1. Sn₃SSe₅, neutral tin vacancy (VSn) (next to 6 Se) in a sheet, 27-atom cell, from the pure elements: GGA-PBE (remark: doubtful: it includes the strain energy of another functional's geometry) formation energy 3.72 eV
2. Ti₂AlN MAX phase, neutral aluminum-on-titanium antisite (AlTi), 32-atom cell, from the pure elements: GGA-PBEsol formation energy 2.02 eV
3. GeSi₂N₄ (space group P2₁/m, #11), neutral silicon-on-germanium antisite (SiGe), 28-atom cell, from the pure elements: RPBE (remark: doubtful: it includes the strain energy of another functional's geometry) formation energy -2.84 eV
4. HfGeSi₄N₈ (space group I4̄, #82), neutral lithium interstitial (Liᵢ), 28-atom cell, from the pure elements: r²SCAN (remark: doubtful: it includes the strain energy of another functional's geometry) formation energy 2.46 eV
5. HZO (space group Pmn2₁, #31), neutral hafnium-on-zirconium antisite (HfZr), 24-atom cell, from the pure elements: GGA-PBEsol formation energy -0.37 eV
6. Ga4TeSe3 (space group P3m1), neutral Se vacancy (site 3 of 3), 32-atom cell, from the pure elements: rVV10 formation energy 2.71 eV
7. SnGe2Si3N8 (space group C2), neutral N vacancy (site 1 of 4), 28-atom cell, from the pure elements: GGA-PBEsol formation energy 4.05 eV
8. Ba2NbTiO6 (space group P4/mmm), neutral Ba vacancy, 30-atom cell, from the pure elements: GGA-PBE (remark: doubtful: it includes the strain energy of another functional's geometry) formation energy 3.24 eV